formula  space group  system  theory  E$_{vac}$ − E$_{CBM}$ [eV]  experimental value
zinc-blende mercury telluride  -  (110)-oriented surface, 11.5 Å thick layer  HSE06  4.3  HgTe (F-43m): electron affinity 5.5 eV
rutile germania  -  (100)-oriented surface, 11.1 Å thick layer  HSE06  5.9  -
sodium chloride  -  (001)-oriented film, around 14 angstroms thick, outermost sodium swapped out for lithium  HSE06@PBE  1.9  -
K$_3$AuGe$_4$  Pmmn  (100)-oriented surface, 6.6 Å thick layer  PBEsol  2.1  -
ordered Ge$_{0.25}$Si$_{0.75}$  Cmcm  (001)-oriented surface, H-terminated 7.8 Å slab  HSE06  3.2  -
bismuth bromide  -  2D slab  LAK  4.2  -
ordered Hf$_{0.5}$Ti$_{0.5}$O$_2$  P2/c  (001)-oriented surface, 10.3 Å thick layer  RPBE  3.7  -
wurtzite beryllium selenide  -  (11-20)-oriented surface, 3.7 Å thick layer  rSCAN  2.5  -
scheelite-type calcium selenate  -  (001)-oriented surface, 11.6 Å thick layer  PBEsol  4.1  -
HfO2  -  (001) film, about 10 Å thick, with S for the outermost O  PBEsol  4.3  -
Al$_2$InGa$_3$Sb$_6$  Cm  (010)-oriented surface, 6.6 Å thick layer  HSE03  4.6  -
calcium magnesium silicide  Pnma  (001)-oriented surface, 8.2 Å thick layer  HSE06  2.3  -